Simulation summary

antipolar orthorhombic (Pbca) ZrO2 with Al on 6.25% of the cation sites and compensating vacancies on 1.56% of the O sites, clamped to the polar phase's (111) plane at 0% biaxial strain, in its own lowest orientation, one quasi-random Zr30Al2O63 cell by GGA-PBEsol (remark: not checked against measurements) => pseudocubic lattice parameter, shortest axis 5.033 angstrom, intermediate pseudocubic lattice parameter 5.066 angstrom, longest pseudocubic lattice constant 5.226 angstrom